Calculated properties

| formula | functional | remark | thermochemical threshold energy at 0 K [eV] |
|---|---|---|---|
| F⁻ formation from gaseous HfF2(OH)2 by electron-induced ion-pair dissociation, leaving HfF(OH)2⁺ | CCSD(T)//ωB97X-D3(BJ) | not checked against measurements | 10.53 |
| OsCl3⁻ + Cl dissociation channel of electron attachment to an isolated OsCl4 molecule | PBE0-D3(BJ)//ωB97X-D3(BJ) | not checked against measurements; a ground state's spin is unsure | 0.04 |
| the gas-phase dissociative ionization e⁻ + WO2H2 → WO2H⁺ + H + 2 e⁻ | r2SCAN-D4//ωB97X-D3(BJ) | not checked against measurements | 12.42 |
| gas-phase dissociative ionization e⁻ + Se(OH)(OMe) → Se(OH)⁺ + OCH3 + 2 e⁻ | PBE0-D3(BJ)//ωB97X-D3(BJ) | not checked against measurements | 11.38 |